Crystal  Case  Theory  Remark  Mean BEC of Si [e]  Mean BEC of Hf [e]  Mean BEC of Zr [e]  Mean BEC of O [e]
Si-doped tetragonal Hf₀.₅Zr₀.₅O₂ (P42/nmc) with 6.25% of the cation sites substituted  in-plane lattice fixed to the polar phase's (111) plane at -3% biaxial strain, most stable orientation of this phase, one Hf₁₅Zr₁₅Si₂O₆₄ special quasirandom structure  r²SCAN+rVV10  the tetragonal cell is distorted, and is tetragonal only on average  3.92  5.20  5.25  -2.57